Y4GeS3 (I4/mmm)
functional: DFT-r2SCAN
shortest Y–Ge bond length: 2.80 Å
shortest Y–S bond length: 2.81 Å

CaZrZn (I4/mmm)
functional: DFT-r2SCAN
mean Ca Bader volume: 23.9 Å³
mean Zr Bader volume: 19.4 Å³
mean Zn Bader volume: 30.8 Å³

TaNbFe (Ima2)
functional: DFT-r2SCAN
mean Bader charge on tantalum atoms: 0.49 e
mean Bader charge on niobium atoms: 0.61 e
mean Bader charge on iron atoms: -1.10 e

Li2SeO4·H2O (P21)
functional: DFT-r2SCAN
modulus of rigidity: 17.2 GPa
Young's modulus E: 41.0 GPa
Poisson ratio: 0.19
ρ: 2.59 g/cm3
B: 22.0 GPa
universal anisotropy factor A_U: 0.42
observed: density = 2.56 g/cm³ (298 K)

Sr2YGaS5 (Cmc21)
functional: DFT-r2SCAN
m_e* (DOS): 0.47 m_e
conduction band effective density of states N_c at room temperature: 8e+18 cm⁻³
energy distance from the lowest conduction band to the next: 0.25 eV
effective mass of holes: 1.2 m_e
valence band DOS mass: 1.5 m_e
effective density of states at the valence band edge at room temperature: 4.5e+19 cm⁻³

CaMn2O4 (Cmcm)
functional: r2SCAN+U
ΔH_f: -2.42 eV atom⁻¹

Sc12Co5Ga (Immm)
functional: DFT-r2SCAN
bulk modulus B: 75 GPa

Sn2WO5 (P21/c)
functional: r2SCAN+rVV10
hole effective mass at 7° from the normal to the bc plane: 2.0 m_e
m_h at 7° to [001]: 3.2 m_e
hole mass along the b-axis: 6.3 m_e

Sr2NiPdP2 (P-6m2)
functional: DFT-r2SCAN
bulk modulus B: 82 GPa

Ce2TiReN6 (P21/c)
functional: DFT-r2SCAN
5d orbital population per Ce atom (occupied states): 1.5
occupied Ce 5d band center relative to the Fermi level: -4.06 eV
4f orbital population per Ce atom (occupied states): 1.0
occupied Ce 4f band center relative to the Fermi level: -1.96 eV
3d orbital population per Ti atom (occupied states): 2.2
occupied Ti 3d band center relative to the Fermi level: -3.77 eV

Pd5Bi (Cmme)
functional: DFT-r2SCAN
electric field gradient V_zz at Bi: -5.09 ×10²¹ V/m²
asymmetry parameter of the electric field gradient at Bi: 0.54
abs(C_Q) for Bi: 52.0 MHz
frequency of the uppermost Bi NQR line: 8.45 MHz

NaUBr6 (C2/c)
functional: r2SCAN+rVV10
total magnetic moment per atom: 0.00 Bohr magnetons per atom

La2PtIn8 (P4/mmm)
functional: DFT-r2SCAN
remark: metallic, and in good metals electrons carry most of the heat
bulk/shear modulus ratio: 1.90
P-wave velocity V_P: 3.66 km s⁻¹
v_t: 2.03 km s⁻¹
average acoustic velocity: 2.26 km s⁻¹
Debye characteristic temperature: 229 K
minimal lattice thermal conductivity (k_min): 0.50 W/(m·K)

SrAlSi (I41md)
functional: DFT-r2SCAN
V/N: 24.4 Å³ per atom

Cr2Ta2O11 (R-3m)
functional: r2SCAN+rVV10
m_e* (∥ ab): 1.0 m_e

BiMg2RhO6 (R3)
functional: DFT-r2SCAN
energy offset between the first and second valence bands: 0.19 eV